1. LiAuTe (Fddd), -1.5% uniaxial strain along [010]: PBE a 10.15 Å, unit-cell parameter b 10.63 Å, unit cell dimension c 11.97 Å, ρ 6.822 g/cc, mean distance to the closest neighbouring atom 2.687 Å, shortest Te–X distance (X in the first shell) 2.607 Å
2. CaFeF4 (I4/mcm), +1.2% biaxial strain in the (001) plane: PBEsol a 5.399 Å, unit cell dimension c 10.55 Å, ρ 3.713 g/cc, mean distance to the closest neighbouring atom 2.056 Å, shortest Fe–X distance (X in the first shell) 1.998 Å, largest Fe–ligand distance in the first coordination shell 1.998 Å
3. monoclinic Cu4O2SeS (No. 3): PBEsol a 4.461 Å, unit-cell parameter b 4.450 Å, unit cell dimension c 5.710 Å, ρ 5.821 g/cc, mean distance to the closest neighbouring atom 2.038 Å, β angle of the conventional unit cell 91.36 °
4. cubic Li2ScInI6 (No. 225): PBE a 12.29 Å, ρ 3.343 g/cc, mean distance to the closest neighbouring atom 3.215 Å
5. NbZrSi2O8 (I-4m2): PBEsol a 6.593 Å, unit cell dimension c 5.924 Å, ρ 4.749 g/cc, mean distance to the closest neighbouring atom 1.714 Å, shortest Zr–X distance (X in the first shell) 2.137 Å, largest Zr–ligand distance in the first coordination shell 2.239 Å
6. Al3AsSb2 (P3m1): PBEsol a 4.248 Å, unit cell dimension c 10.42 Å, ρ 4.073 g/cc, mean distance to the closest neighbouring atom 2.564 Å, shortest As–X distance (X in the first shell) 2.468 Å, largest As–ligand distance in the first coordination shell 2.555 Å
7. monoclinic V2CrTa3C6 (No. 12), ε_biax = +0.8% in the (100) plane: PBEsol a 9.881 Å, unit-cell parameter b 3.086 Å, unit cell dimension c 8.639 Å, ρ 10.67 g/cc, mean distance to the closest neighbouring atom 2.126 Å, shortest Cr–X distance (X in the first shell) 2.100 Å
8. trigonal ordered Ga0.5Al0.5Se0.5S0.5 (No. 156), ε_biax = +1.2% in the (0001) plane: PBE+D3(BJ) a 3.702 Å, unit cell dimension c 15.74 Å, ρ 3.693 g/cc, mean distance to the closest neighbouring atom 2.407 Å, shortest Se–X distance (X in the first shell) 2.445 Å, largest Se–ligand distance in the first coordination shell 2.457 Å
9. Cd2GeZnO4 (Amm2), at 6 GPa: PBE+D3(BJ) a 4.190 Å, unit-cell parameter b 6.942 Å, unit cell dimension c 6.691 Å, ρ 7.284 g/cc, mean distance to the closest neighbouring atom 2.053 Å
10. trigonal ordered Si0.5Ge0.5 (No. 156): PBEsol a 3.923 Å, unit cell dimension c 19.18 Å, ρ 3.926 g/cc, mean distance to the closest neighbouring atom 2.388 Å
11. rhombohedral HfSnO4 (No. 166): r²SCAN a 3.527 Å, unit cell dimension c 18.02 Å, ρ 9.268 g/cc, mean distance to the closest neighbouring atom 2.174 Å, min. NN distance for Sn 2.177 Å
12. trigonal ZrMo2ReS8 (No. 156): PBE+D3(BJ) a 3.262 Å, unit cell dimension c 23.76 Å, ρ 5.503 g/cc, mean distance to the closest neighbouring atom 2.435 Å
13. tetragonal ordered Ge2.5Si0.5N4 (No. 82): PBEsol a 6.774 Å, unit cell dimension c 6.716 Å, ρ 5.423 g/cc, mean distance to the closest neighbouring atom 1.807 Å, shortest Ge–X distance (X in the first shell) 1.834 Å, largest Ge–ligand distance in the first coordination shell 1.863 Å
14. CsCl-type MgAu: PBEsol a 3.257 Å, ρ 10.64 g/cc, mean distance to the closest neighbouring atom 2.820 Å, shortest Mg–X distance (X in the first shell) 2.820 Å, largest Mg–ligand distance in the first coordination shell 2.820 Å [observed: a = 3.259 Å (CsCl type)]
15. trigonal ZrTaNb4N6 (No. 156), at a pressure of 20 GPa: PBE a 3.088 Å, unit cell dimension c 15.06 Å, ρ 9.716 g/cc, mean distance to the closest neighbouring atom 2.170 Å, shortest Zr–X distance (X in the first shell) 2.221 Å, largest Zr–ligand distance in the first coordination shell 2.241 Å
16. CdZnSn2O6 (R3): PBEsol a 5.415 Å, unit cell dimension c 14.42 Å, ρ 6.956 g/cc, mean distance to the closest neighbouring atom 2.065 Å, shortest Cd–X distance (X in the first shell) 2.200 Å, largest Cd–ligand distance in the first coordination shell 2.463 Å
17. monoclinic ordered MoS0.25Se1.75 (No. 6), +1% axial strain in the [100] direction: r²SCAN+D3(BJ) a 5.744 Å, unit-cell parameter b 3.276 Å, unit cell dimension c 12.93 Å, ρ 6.611 g/cc, mean distance to the closest neighbouring atom 2.495 Å, shortest Mo–X distance (X in the first shell) 2.413 Å
18. rock-salt cerium antimonide: PBEsol a 6.256 Å, ρ 7.104 g/cc, mean distance to the closest neighbouring atom 3.128 Å, shortest Ce–X distance (X in the first shell) 3.128 Å, largest Ce–ligand distance in the first coordination shell 3.128 Å [observed: a = 6.4 Å (NaCl type (B1))]
19. tetragonal SnPbSi2Ge4 (No. 82), ε_biax = -1% in the (001) plane: r²SCAN a 5.825 Å, unit cell dimension c 11.73 Å, ρ 5.612 g/cc, mean distance to the closest neighbouring atom 2.468 Å, shortest Si–X distance (X in the first shell) 2.400 Å, largest Si–ligand distance in the first coordination shell 2.408 Å
20. tetragonal Fe4CoPt3 (No. 139), ε_biax = -1.2% in the (001) plane: PBE a 3.765 Å, unit cell dimension c 14.94 Å, ρ 13.61 g/cc, mean distance to the closest neighbouring atom 2.623 Å, shortest Co–X distance (X in the first shell) 2.610 Å, largest Co–ligand distance in the first coordination shell 2.662 Å
21. rhombohedral PbSnO2 (No. 160), ε_biax = +1.5% in the (0001) plane: PBE a 3.854 Å, unit cell dimension c 17.95 Å, ρ 7.720 g/cc, mean distance to the closest neighbouring atom 2.230 Å, shortest Pb–X distance (X in the first shell) 2.447 Å, largest Pb–ligand distance in the first coordination shell 2.447 Å
22. hexagonal TiPt6Si6 (No. 191), at a pressure of 10 GPa: PBEsol a 5.348 Å, unit cell dimension c 7.593 Å, ρ 12.25 g/cc, mean distance to the closest neighbouring atom 2.453 Å
23. Zn2SSe (P3m1), -1% biaxial strain in the (0001) plane: PBE a 3.903 Å, unit cell dimension c 6.512 Å, ρ 4.673 g/cc, mean distance to the closest neighbouring atom 2.380 Å, shortest Zn–X distance (X in the first shell) 2.354 Å, largest Zn–ligand distance in the first coordination shell 2.481 Å
24. VAg4Cd (Cmc21): PBE a 5.650 Å, unit-cell parameter b 9.384 Å, unit cell dimension c 8.422 Å